Formula	Space group	Theory	Result
MgMnGe2O6	R3	r²SCAN+U	mass density 5.48 g/cm^3
PtSn3Se4S4	P-3m1	r²SCAN+rVV10	mass density 5.85 g/cm^3; formation energy with respect to competing phases 23 meV/atom; cohesive energy of the solid 3.78 eV per atom
Si2As2O7	C2	r2SCAN	mass density 3.01 g/cm^3; formation energy with respect to competing phases 48 meV/atom; cohesive energy of the solid 5.35 eV per atom
Re14RuOs	Amm2	r2SCAN	mass density 20.64 g/cm^3; formation energy with respect to competing phases -4 meV/atom; cohesive energy of the solid 7.54 eV per atom; density of states at the Fermi level 0.72 per eV per atom
Ti2CH2	P-3m1	r²SCAN+D4	mass density 4.43 g/cm^3; formation energy with respect to competing phases -105 meV/atom; density of states at the Fermi level 0.17 per eV per atom
silicon monotelluride (SiTe)	P-3m1	r²SCAN+D4	mass density 3.83 g/cm^3
Rb2KBi2ScS6	P-3m1	r²SCAN+rVV10	mass density 4.54 g/cm^3; formation energy with respect to competing phases 23 meV/atom; cohesive energy of the solid 3.81 eV per atom
ZnMnO3	R3c	r2SCAN	mass density 5.93 g/cm^3; formation energy with respect to competing phases 82 meV/atom; cohesive energy of the solid 4.46 eV per atom